Simulation summary

r2SCAN+U+rVV10 predicts that monoclinic manganese indium iodide MnIn5I7 (Cm, #8) has an opposite-spin valence band edge below the VBM of 0.03 eV and a spin splitting between the conduction band edges of 0.06 eV. r2SCAN predicts that Sc6Ru5Al (Immm) has an unscreened intraband plasma energy of 4.00 eV, a minimum unscreened plasma energy over polarizations of 3.61 eV, a lowest plasmon energy ħω_pl of 12.83 eV, a solar absorptivity of the opaque material of 42 %, a luminous transmittance T_lum for a 10 nm thin film of 32 % and a hyperbolic window width of 0.00 eV. r2SCAN gives hexagonal zirconium monophosphide a real part of the dielectric constant at a wavelength of 633 nm of -2.7 and an imaginary part of the dielectric function at 633 nm of 20. r2SCAN+rVV10 predicts that rhombohedral rubidium sodium lithium antimonide RbNaLiSb (R3m, #160) has a hole effective mass mh* in the (001) plane of 0.59 m_e and a m*h,∥c of 23 m_e.